{"compound": "Sc2Fe3Ir", "space_group": "R-3m", "system": "neutral Ir-on-Fe antisite, 24-atom cell", "method": "r2SCAN", "D(E) averaged from about 0.4 eV below to about 0.4 eV above E_F [states/eV per atom]": 0.535, "DOS spin polarization near E_F [%]": -15.86, "total spin magnetic moment of the cell [μ_B]": 25.24, "max. atomic spin moment m_s [μ_B]": 2.809}
{"compound": "Ba2CdO6Po", "space_group": "Fm-3m", "system": "N_O, 1-in-24 replacement", "method": "r2SCAN+rVV10", "total spin magnetic moment of the cell [μ_B]": 1.074, "max. atomic spin moment m_s [μ_B]": 0.789}
{"compound": "A15 Nb3Si", "space_group": "Pm-3n", "method": "rev-vdW-DF2", "D(E) averaged from about 0.4 eV below to about 0.4 eV above E_F [states/eV per atom]": 1.094}
{"compound": "ordered Cd0.2Hg0.2Zn0.6Te", "space_group": "R3m", "system": "(11-20)-oriented surface, 6.6 Å thick", "method": "HISS", "calculated direct gap E_g,dir [eV]": 2.443}
{"compound": "GaRh2SiY", "space_group": "P4/nmm", "system": "(100)-oriented surface, 6.1 Å thick", "method": "HSE06", "remark": "doubtful: it includes the strain energy of another functional's geometry", "E_surf [J m⁻²]": 1.59}
{"compound": "ZrSn2S2Se4", "system": "sheet", "method": "r2SCAN", "a [Å]": 3.771, "b-axis lattice constant [Å]": 19.79, "thickness t measured between outermost atomic centres [Å]": 3.284}
{"compound": "MgLaZn2In", "space_group": "I-4m2", "method": "optB88-vdW", "D(E) averaged from about 0.4 eV below to about 0.4 eV above E_F [states/eV per atom]": 0.571}
{"compound": "PdPt2Sc3Sn3", "space_group": "P-62m", "method": "WC", "E_f [eV atom⁻¹]": -1.01}